Simulation summary

The (110) surface of RuAl2 [I4/mmm] (17.8 Å film) was studied in PET-MAD-S 1.6 (machine-learned potential), where its E_surf equals 1.85 J/m2.
Ga2O4Zn spinel was studied in GGA-PBEsol (remark: doubtful: it includes the strain energy of another functional's geometry), where its ΔH_f equals -1.88 eV atom⁻¹.
Hf4N3 [I4/mmm] was studied in GGA-PBEsol (remark: doubtful: it includes the strain energy of another functional's geometry), where its ΔH_f equals -1.85 eV atom⁻¹.
Within GGA-PBE, W substituting for Ti in C54 Si2Ti (1 in 12) is found to have an electronic density of states near the Fermi level (within about 0.4 eV) of 0.327 states/eV per atom.
Within rev-vdW-DF2, Pb substituting for In in zinc-blende AsIn (6.25% Pb) is found to have a theoretical E_gap (HOMO-LUMO) of 0.000 eV.
the alpha′-CoFe(110) surface (16.1 Å film) was studied in PET-OMat-S (machine-learned potential), where its E_surf equals 2.31 J/m2.
Within r²SCAN, Hf substituting for Ca in CsCl-type CaTl [Pm-3m] (12.5% Hf) is found to have a unit cell dimension a of 3.816 angstrom, an average nearest-neighbor distance at the 8-coordinate dopant site of 3.151 angstrom and a volumetric strain based on volume per atom of -3.242 %.
Within GGA-PBE, Ga substituting for Si (site 3 of 3) in C2HfSi [P3m1, No. 156] (1 in 9) is found to have a theoretical largest energy gap near the Fermi level of 0.642 eV and a theoretical E_gap (HOMO-LUMO) of 0.000 eV.
the FeNiSe2(11-20) surface [P-3m1, No. 164] (5.4 Å film) was studied in GGA-PBEsol (remark: doubtful), where its ⟨d_NN⟩ equals 2.277 angstrom, its extent of the slab's atomic coordinates along the surface normal equals 3.730 angstrom and its shortest nearest-neighbor distance equals 2.231 angstrom.
Within LDA, Zn substituting for Al (site 3 of 5) in WMoAl10 [P312] (1 in 30) is found to have a unit cell dimension a of 4.850 angstrom, a unit-cell edge length c of 8.747 angstrom, an average nearest-neighbor distance at the 12-coordinate dopant site of 2.742 angstrom and a volumetric strain based on volume per atom of -0.252 %.
the Al2PSb(11-20) surface [P3m1, No. 156] (18.4 Å film) was studied in r²SCAN, where its E_surf equals 0.52 J/m2.
S substituting for Se (6-fold site) in a sheet of LiSbSe2 (1 in 16) was studied in GGA-PBEsol, where its ionization potential (IP) equals 4.61 eV.